First-principles data

## Si(100)(2×1)-Cl, one Cl atop each dimer atom, etch step (*Si)2(*SiCl)SiCl + HCl(g) → (*Si)2SiCl2 + *SiHCl (HCl breaking the Si-Si dimer bond), 1.18 nm² cell
HSE06-D3(BJ)//r²SCAN+rVV10 results
remark: not checked against measurements
adsorption energy E_ads prior to reaction, with negative values for exothermic adsorption: -0.17 eV
reaction energy ΔEr from the isolated reactants to the product: -0.10 eV

## ZnInGaO4 in R3m, no. 160, B_In, ordered model, neutral, B relaxed off the site, like an interstitial beside a vacancy, 1e20 defects/cm³
PBEsol (partly with r²SCAN force constants) + T-matrix and Boltzmann transport results
remark: the same calculation in r2SCAN missed its lab check; the real, disordered material conducts heat much less well
lattice thermal conductivity perpendicular to the c axis at 300 K: 16.9 W m-1 K-1
lattice thermal conductivity along the c axis at 300 K: 14.2 W m-1 K-1

## wurtzite GaN in P63mc, no. 186, Nb_Ga, charge +2, no free-carrier scattering, averaged over directions
PBEsol (partly with r²SCAN force constants) + T-matrix and Boltzmann transport results
remark: the same calculation in r2SCAN missed its lab check on dopants that give free carriers; the defect's scattering is probably a little low; from a small supercell, whose images affect the defect strongly
lattice thermal conductivity at 300 K for a defect concentration of 1 × 10¹⁷ cm⁻³: 224 W m-1 K-1
lattice thermal conductivity (LTC) with 1 × 10^18 defects/cm^3 at T = 300 K: 223 W m-1 K-1
300 K lattice thermal conductivity at a defect density of 1E19 cm-3: 208 W m-1 K-1
lattice thermal conductivity at 300 K for a defect concentration of 1 × 10²⁰ cm⁻³: 143 W m-1 K-1
lattice thermal conductivity (LTC) with 1 × 10^21 defects/cm^3 at T = 300 K: 60.7 W m-1 K-1

## the reaction CH3NH* → CH3N* + H* on Al-terminated γ-TiAl(110)
RPBE//rev-vdW-DF2 results
remark: not checked against measurements
surface reaction energy ΔE, each adsorbate in its own cell: -0.21 eV